First-principles data

According to r2SCAN+SOC, electron transport in Y3O3S in No. 148 (remark: The undoped crystal's own electrons and holes change the coefficient by 10 μV/K or more up to 10¹⁸ per cm³ at 900 K, and the second set's often at heavier doping and lower temperature too. Those values hang on the gap, and on giving electrons and holes the same relaxation time. r2SCAN usually makes a gap too narrow. HSE06 gives these bands a gap of 1.39 eV) has a Seebeck coefficient at 300 K and a carrier concentration of 1e+18 cm⁻³ of -452 μV K⁻¹, a Seebeck coefficient at 300 K and a carrier concentration of 1e+19 cm⁻³ of -263 μV K⁻¹, a Seebeck coefficient at 300 K and a carrier concentration of 1e+20 cm⁻³ of -124 μV K⁻¹ and a Seebeck coefficient at 300 K and a carrier concentration of 1e+21 cm⁻³ of -34 μV K⁻¹.

At the HSE06+SOC level, electrons in CuCdGaS3 in Cm shows a Seebeck coefficient at 300 K and a carrier concentration of 1e+18 cm⁻³ of -275 μV K⁻¹, a Seebeck coefficient at 300 K and a carrier concentration of 1e+19 cm⁻³ of -108 μV K⁻¹ and a Seebeck coefficient at 300 K and a carrier concentration of 1e+20 cm⁻³ of -29 μV K⁻¹.